Calculated properties

Compound	Symmetry	Functional	Result
MgPS4Tl	P21/m, no. 11	DFT-r2SCAN	average electron effective mass 0.53 m0
Mn7O48P12Sn	P1, no. 1	r2SCAN+U	Mn 3d orbital occupancy per atom 4.7; occupied Mn 3d band center relative to the Fermi level -4.27 eV; Sn 5s orbital occupancy per atom 0.6; occupied Sn 5s band center relative to the Fermi level -8.47 eV; Sn 5p orbital occupancy per atom 0.9; occupied Sn 5p band center relative to the Fermi level -5.83 eV
LaCuMgS3	P21/m	r2SCAN shifted to the HSE06 gap	589 nm refractive index for polarization 50° off the c-axis 2.66; refractive index nb at 589 nm 2.79; refractive index at 589 nm in a direction 36° from the a axis 2.86
Ni5Pd2Pt5	C2/m, no. 12	DFT-r2SCAN	V/N 13.5 Å3/atom